First-principles data

1. reaction Mo((CH3)3CN)2(N(CH3)2)2* → Mo((CH3)3CN)2(N(CH3)2)* + N(CH3)2* on Mo(110) precovered with 9.1 NH per nm², supercell area of 1.75 nm²: optB88-vdW//rev-vdW-DF2 (remark: the same calculation in rev-vdW-DF2 missed its lab check on clean surfaces' barriers; it may split as it lands; the layer rearranges into a higher form than its reference, and a lower one may exist) activation barrier from the adsorbed reactant 1.01 eV
2. amorphous Si3N4 with 4.3 NH2 and 4.3 NH per nm², reaction N-[C3H7Cl2Si]* + HfCp(NMe2)3 → N-Hf(C5H5)(NMe2)2* + [C3H7Cl2Si]NMe2 (HfCp(NMe2)3 = (cyclopentadienyl)tris(dimethylamido)hafnium) at a full inhibitor layer of trichloro(propyl)silane (bound by Si(nPr)Cl3 + H* → SiC3H7Cl2* + HCl; 2.6 per nm²), less one molecule per cell,, 1.16 nm² cell: optB88-vdW//r2SCAN+rVV10 (remark: not checked against measurements; from a constrained structure, not a true saddle; its edge-sharing tetrahedra may be unusually reactive; one patch of a glass that a learned potential made; the slab has a lower form) transition-state energy (relative to the separated reactants) 2.78 eV, activation barrier (from the adsorbed state) 3.76 eV
3. rutile-type TiO₂ with 2 substitutional Y on the Ti sublattice and 1 vacancy on the O sublattice per 8-formula-unit cell, lowest-energy ordering sampled, (001) thin film, biaxial misfit strain of +2%, Imm2 structure, undistorted rutile axes labeled so that a ≤ b, clamped single domain at 0 K: r2SCAN+rVV10 with PBEsol's Born charges and ε∞ (remark: this method missed its lab check; undoped rutile TiO2 comes out much too soft) mean static permittivity 37.0, static permittivity normal to the film 39.3, static permittivity along a 35.9, static permittivity along b 35.9, static permittivity along c 39.3
4. clean RuAl(110), Cl atom (in Cl2Si; bonded to Si) of reacted SiCl4 (split into Cl2Si (on Ru) and 2 × Cl (on Al and Ru)), at a coverage of 1.00/nm²: r2SCAN+rVV10 (remark: other products may be lower) bond length Cl-Si 2.05 Å, height above the adsorbate-free surface's top heavy atom 4.0 Å
5. SiCl₂F(ads) → SiClF(ads) + Cl(ads) on Si-terminated IrSi(011) (axes b < a < c): harmonic transition-state theory on optB88-vdW//rev-vdW-DF2 (remark: the same calculation in rev-vdW-DF2 missed its lab check on barriers) log10 of the forward rate constant in s⁻¹ (200 °C) 12.4, log10 of the forward rate constant in s⁻¹ (300 °C) 12.4, log10 of the forward rate constant in s⁻¹ (400 °C) 12.5, log10 of the backward rate constant in s⁻¹ (300 °C, per site at unit coverages) 7.2
6. scission of surface-bound RhO(CH₂CHCH₂) into surface-bound RhO and CH₂CHCH₂ on Rh(211): RPBE//rev-vdW-DF2 activation barrier from the adsorbed reactant 0.10 eV
7. reaction AlCl3* → AlCl2* + Cl* on Al/Ni-terminated NiAl(110) precovered with 7.5 Cl per nm², supercell area of 0.94 nm²: harmonic transition-state theory on RPBE//rev-vdW-DF2 (remark: the barrier may be too high, as the path starts above the reactants' lowest state; the saddle has no imaginary mode on a rigid slab; any barrier to entering the layer is left out; may be too fast, as any rise to the separated fragments isn't counted) log10 of the reaction probability per collision from the gas (300 °C, if the layer doesn't block it) -24.0
8. slab model of the orthorhombic Pca21 Hf₀.₅Zr₀.₅O₂ (101) surface (free-standing, 8 cation layers), both faces modified, each with 1 × (2 F replacing one O) per 37 Å² cell, Hf and Zr occupying alternate planes, polar along c: r2SCAN+rVV10 (remark: not checked against measurements; it may have no barrier to the lower form; only metastable) mean bond length of F bound to 1 cation (at the polarization's negative face) 1.92 Å, mean Bader charge of F bound to 1 cation (at the polarization's negative face) -0.70 e, mean bond length of O bound to 3 cations (at the polarization's negative face) 2.10 Å, mean Bader charge of O bound to 3 cations (at the polarization's negative face) -1.30 e